DFT-HSE06 gives a (110) thin film of SnAu (with a thickness of about 15 Å) a mean density of states in a window of roughly ±0.2 eV centred on E_F of 0.367 states/eV per atom. DFT-PBEsol predicts that the (1 0 0) tetragonal Mg2Ru2P surface [P4/mbm] (d_slab = 6.0 Å) (remark: doubtful) has a mean density of states in a window of roughly ±0.2 eV centred on E_F of 0.580 states/eV per atom.